DFT results

| Compound | Space group | System | measured | Theory | Remark | Result |
|---|---|---|---|---|---|---|
| Sr-Pt-Cu compound SrPtCu4 | P-6m2 | - | - | PET-OMAD-S (machine-learned potential) | - | lowest optical phonon frequency at Γ (imaginary shown as negative) 70.52 1/cm |
| Sc2AsTe | P63/mmc | (0001) biaxial strain, ε = -1% | - | r2SCAN meta-GGA | - | lowest optical phonon frequency at Γ (imaginary shown as negative) 82.00 1/cm |
| MgBiO3 (magnesium bismuth oxide) | R-3 | +2% (10-10) biaxial strain, out-of-plane dimension fixed | - | r2SCAN meta-GGA | - | lowest optical phonon frequency at Γ (imaginary shown as negative) 94.29 1/cm |
| BeAg2TiSe4 (beryllium silver titanium selenide) | I-4 | - | - | DFT (PBEsol) | - | lowest optical phonon frequency at Γ (imaginary shown as negative) 28.91 1/cm; average ε_∞ 10.43; static refractive index n(0) averaged over directions 3.229 |
| V-Cu compound V3Cu5 | Amm2 | - | - | PET-OMat-S (machine-learned potential) | - | lowest optical phonon frequency at Γ (imaginary shown as negative) -40.31 1/cm |
| Co2Al2Si (cobalt aluminum silicide) | P-3m1 | uniaxial strain ε = -1% along [0001] | - | MACE-MPA-0 (machine-learned potential) | - | lowest optical phonon frequency at Γ (imaginary shown as negative) 199.8 1/cm |
| ordered PbS0.8Se0.2 | R3m | in the unit cell of Hg5S4Se | - | MACE-MPA-0 (machine-learned potential) | - | lowest optical phonon frequency at Γ (imaginary shown as negative) -42.14 1/cm |
| Hf2SnSb3 (hafnium tin antimonide) | P-4m2 | (100) biaxial strain, ε = +2.25% | - | r2SCAN meta-GGA | - | lowest optical phonon frequency at Γ (imaginary shown as negative) 48.44 1/cm |
| LiBr | P42/mnm | - | LiBr (Fm-3m): electronic permittivity 3.2 (square of refractive index); LiBr (NaCl type, Fm-3m): refractive index 1.784 (at 589 nm, 291 K) | BLYP | - | lowest optical phonon frequency at Γ (imaginary shown as negative) 28.44 1/cm; average ε_∞ 2.574; static refractive index n(0) averaged over directions 1.604; signed birefringence (n_ε − n_ω) 0.000 |
| Ir-Cu-Zn-Al compound IrCuZnAl | I-4m2 | - | - | r2SCAN meta-GGA | - | lowest optical phonon frequency at Γ (imaginary shown as negative) 102.0 1/cm |
| ordered RbCl0.25Br0.75 | Pm-3m | uniaxial strain ε = -1.2% along [110] | - | BEEF-vdW | - | lowest optical phonon frequency at Γ (imaginary shown as negative) 28.51 1/cm |
| Zr-V-W compound ZrV4W | F-43m | - | - | SevenNet-l3i5 (machine-learned potential) | - | lowest optical phonon frequency at Γ (imaginary shown as negative) 48.89 1/cm |
| 3R-InSe | - | - | - | DFT-LDA | - | lowest optical phonon frequency at Γ (imaginary shown as negative) 39.98 1/cm |
| Ti6Zn2C (titanium zinc carbide) | P-62m | - | - | MACE-MPA-0 (machine-learned potential) | - | lowest optical phonon frequency at Γ (imaginary shown as negative) 79.82 1/cm |
| In6Al2O | Fm-3m | on the lattice of Sc6Al2O | - | HSE03 | - | lowest optical phonon frequency at Γ (imaginary shown as negative) -51.13 1/cm |
| BeZn5SSe5 | Pm | at 1.5 GPa | - | DFT (PBEsol) | - | lowest optical phonon frequency at Γ (imaginary shown as negative) 47.93 1/cm; average ε_∞ 6.939; static refractive index n(0) averaged over directions 2.634 |
| Ir-Zn-Zr-Al compound Ir6Zn3ZrAl2 | Immm | - | - | PET-OMat-S (machine-learned potential) | - | lowest optical phonon frequency at Γ (imaginary shown as negative) 77.20 1/cm |
| Zn-In-Cd compound ZnInCd3 | Cm | in the unit cell of ZnInGa3 | - | HSE06 hybrid DFT | - | lowest optical phonon frequency at Γ (imaginary shown as negative) 43.32 1/cm |
| NaRbGe2H6 | Pm | - | - | PET-OMat-S (machine-learned potential) | doubtful: it relaxed to a cell whose proportions differ from the given one's by over 8% | lowest optical phonon frequency at Γ (imaginary shown as negative) 45.25 1/cm |
| Ni-In-Sn-Bi compound NiIn2SnBi | P3m1 | - | - | r2SCAN meta-GGA | - | lowest optical phonon frequency at Γ (imaginary shown as negative) 53.61 1/cm |
| Nb-Au compound NbAu5 | Cmmm | uniaxial strain ε = -1.6% along [001] | - | DFT (PBEsol) | - | lowest optical phonon frequency at Γ (imaginary shown as negative) 57.16 1/cm |
| Ba-Mg-Ag-Ga compound BaMg2AgGa | I4mm | - | - | PET-MAD-S 1.6 (machine-learned potential) | - | lowest optical phonon frequency at Γ (imaginary shown as negative) 79.03 1/cm |
| BaAl2GaSi | I4mm | - | - | r2SCAN meta-GGA | - | lowest optical phonon frequency at Γ (imaginary shown as negative) 105.1 1/cm |
| In3NaP2Te2 | P-4m2 | (001) biaxial strain, ε = -1% | - | r2SCAN meta-GGA | - | lowest optical phonon frequency at Γ (imaginary shown as negative) 24.23 1/cm |
| double perovskite TaAlSr2O6 | - | - | - | DFT (PBEsol) | - | lowest optical phonon frequency at Γ (imaginary shown as negative) -48.97 1/cm; average ε_∞ 4.386; static refractive index n(0) averaged over directions 2.094; signed birefringence (n_ε − n_ω) 0.000 |
| Ba2Tl2O5 (barium thallium oxide) | Ima2 | (001) biaxial strain, ε = +1.2% | - | r2SCAN meta-GGA | - | lowest optical phonon frequency at Γ (imaginary shown as negative) -314.1 1/cm |
| AlGa2N2As | Imm2 | - | - | SevenNet-0 (machine-learned potential) | - | lowest optical phonon frequency at Γ (imaginary shown as negative) 96.11 1/cm |
| BiInSb2Te6 | R3m | - | - | rVV10 | - | lowest optical phonon frequency at Γ (imaginary shown as negative) 19.26 1/cm |
| Hg7Se4Te3 | R3m | - | - | MACE-MPA-0 (machine-learned potential) | - | lowest optical phonon frequency at Γ (imaginary shown as negative) -72.38 1/cm |
| BaTiF6 | Fm-3m | - | - | PET-MAD-S 1.6 (machine-learned potential) | - | lowest optical phonon frequency at Γ (imaginary shown as negative) -52.51 1/cm |
| ordered GaP0.5Sb0.5 | R3m | (0001) biaxial strain, ε = +1.2% | - | r2SCAN meta-GGA | - | lowest optical phonon frequency at Γ (imaginary shown as negative) 42.29 1/cm |
| GaP (gallium phosphide) | P-6m2 | - | - | DFT (PBEsol) | - | lowest optical phonon frequency at Γ (imaginary shown as negative) 81.91 1/cm |